DFT results

- orthorhombic ordered GaP₀.₄As₀.₄Sb₀.₂ (space group #44), lattice parameters set to Al₅P₂As₂Sb values: r2SCAN meta-GGA average distance from each atom to its closest neighbor 2.448 Å, average Ga-site bond length (4 nearest neighbors) 2.467 Å
- tetragonal CaIrPtSi₂ (space group #119): MACE-MPA-0 (machine-learned potential) shear modulus (VRH average) 42.24 GPa, Young's modulus (Voigt–Reuss–Hill average) 112.6 GPa, elastic constant C11 181.8 GPa, elastic constant C12 56.47 GPa, elastic constant C13 87.38 GPa, elastic constant C33 188.8 GPa
- hexagonal LiSr₂AgSb₂ (space group #187): MACE-MPA-0 (machine-learned potential) B0 38 GPa
- hexagonal HfNbN₂ (space group #187), 1:1 superlattice: rVV10 average DOS within approximately ±0.4 eV of the Fermi level 0.375 states/eV per atom
- trigonal BaCoSiO₆ (space group #149): DFT-LDA (remark: not the ground state; doubtful) V/N 12.4 A^3/atom
- Zr2CuGe (space group P4/mmm), on the lattice of Ti2CuGe: r²SCAN+SOC theoretical band gap Eg 0.00 eV
- monoclinic ordered HfGe₀.₅Si₀.₅O₄ (space group #12): BEEF-vdW average electron effective mass 0.40 m₀
- trigonal CrCdAlF₆ (space group #149), lattice parameters set to CrCdInF₆ values: HSE06 hybrid DFT theoretical band gap Eg 4.14 eV
- hexagonal CoB (space group #187): PBEsol+SOC average DOS within approximately ±0.2 eV of the Fermi level 0.425 states/eV per atom, Fermi velocity averaged over the Fermi surface 2.218 10⁵ m/s
- WGe2 (space group I4/mmm), +0.5% uniaxial strain along [110]: DFT (PBEsol) (remark: without LO-TO splitting) highest optical phonon frequency at Γ 269 cm⁻¹
- hexagonal Ca₂SrBr₆ (space group #189): DFT (PBEsol) average electron effective mass 0.50 m₀
- orthorhombic Si₃C (space group #44), biaxial ε∥ = -4.5%, (001) plane: CHGNet 0.3.0 (machine-learned potential) strain energy Es 29.30 meV per atom, direction-averaged in-plane stress σip (positive for tension) -7.680 GPa
- tetragonal KMg₄Sb₃ (space group #123): MGGAC average electron effective mass 0.40 m₀
- rhombohedral LaYPS (space group #160): r2SCAN meta-GGA bulk resistivity × MFP, basal plane 18.08 10⁻¹⁶ Ω m², c-axis resistivity–mean free path product 17.29 10⁻¹⁶ Ω m²
- monoclinic Rb₂PdCd₂Cl₈ (space group #12): r2SCAN meta-GGA (remark: doubtful) average electron effective mass 3.75 m₀
- rhombohedral MnRu₂Al (space group #166): PBEsol+DMFT long-time d-shell moment in the paramagnet (maximum over sites) 2.712 μ_B, largest instantaneous d-shell moment m_inst 3.070 μ_B